At the ωB97X-D3(BJ) level, the gas-phase protolysis Ir(acac)(CO)2 + N2H4 → Ir(NH2NH)(CO)2 + Hacac (Hacac: acetylacetone (enol), acac: acetylacetonate) shows a reaction entropy at 298 K and 1 bar of 28.1 J/(mol K) and a zero-point contribution to the reaction enthalpy of -0.1 kJ/mol.